First-principles data

Ge2Te3 (#162) by HSE06+D3 -> share of the heat-carrying phonons' scattering that is by four-phonon collisions at 300 K by the Boltzmann equation in HSE06 6.0 %, free path beyond which half of the heat is carried at 300 K by the Boltzmann equation in HSE06 22.8 nm
ZrAuCd (#194) by r²SCAN -> plasma energy in r2SCAN 4.11 eV, resistivity at 300 K of a square wire 8 nm wide in r2SCAN 29.4 μΩ cm, phonon-limited resistivity at 77 K by Ziman's formula in r2SCAN 6.47 μΩ cm, Drude lifetime of the electrons at 300 K 9.03 fs, rise of the phonon-limited resistivity with temperature at 300 K in r2SCAN 0.347 % per K, ratio of the highest to the lowest resistivity by direction in r2SCAN 2.39